Computed values

crystal; symmetry; case; expt.; method; theoretical band-gap energy [eV]
CdHgZn6Se8; P3m1, #156; keeping the CdHgZn6S8 lattice; -; AK13; 1.75
InAlPSb; Pmm2, #25; -; -; PBEsol+D3(BJ); 0.33
Li2BaSnO4; I-42m, #121; -; -; r2SCAN; 3.32
SO2; P2_1, #4; under an applied pressure of 3 GPa; -; HSE06+D3; 3.69
Er2BiS2; I4/mmm, #139; -; -; HSE06; 0.00
Rb2TaNbO6; R3m, #160; -; -; PBEsol; 2.22
Mo2RhCo; Pmmm, #47; +1.2% uniaxial deformation along [001]; -; HSE06; 0.00
CsPbCl3; I4/mcm, #140; -; -; HSE06; 3.09
YCu3P; P4mm, #99; -; -; HSE06; 0.00
Ca3AlO4F; I4/mcm, #140; -; -; r2SCAN+D3(BJ)-ATM; 5.66
MgZn2PBr3; Pm, #6; keeping the CdZn2PBr3 lattice; -; r2SCAN+rVV10; 2.35
AcInSe2; P2_1/m, #11; -; -; r2SCANh; 2.16
4H-Ge; -; -; -; r2SCAN; 0.27
c-BP; -; sheared by +3% between the [001] and [110] axes; unstrained BP (F-43m): band gap 2.0 eV (298 K); GFN1-xTB (tight binding); 1.96
ScAlN2; P3m1, #156; under an applied pressure of 10 GPa; -; r2SCAN; 2.17
AlB2N3; I-4m2; at 12 GPa; -; GW (G0W0 from HSE06); 5.08